DFT results

Formula  Space group  System  Functional  Remark  Result
4H-SiC  -  substitutional rhenium on the carbon site (ReC), 4H polytype, quasi-cubic (k) C site, charge +3, Re relaxed off the site, no free-carrier scattering, 1e20 defects/cm³, averaged over directions  PBEsol (partly with r2SCAN force constants) + T-matrix and Boltzmann transport  the same calculation in r2SCAN missed its lab check on dopants that give free carriers; the defect's scattering is probably a little low; from a small supercell, whose images affect the defect strongly  lattice thermal conductivity (T = 300 K, boundary mean free path Λb = 20 nm) 19.5 W m⁻¹ K⁻¹; lattice thermal conductivity (T = 300 K, boundary mean free path Λb = 100 nm) 33.5 W m⁻¹ K⁻¹; lattice thermal conductivity (T = 300 K, boundary mean free path Λb = 1000 nm) 46.2 W m⁻¹ K⁻¹
ZnInGaO4  R3m  Ce on In's site, ordered model, charge +1, no free-carrier scattering, 1e20 defects/cm³  r2SCAN + T-matrix and Boltzmann transport  this method missed its lab check on dopants that give free carriers; the defect's scattering is probably a little low; the real, disordered material conducts heat much less well  in-plane (⊥ c) lattice thermal conductivity at 300 K 25.0 W m⁻¹ K⁻¹; c-axis lattice thermal conductivity κL at 300 K 16.3 W m⁻¹ K⁻¹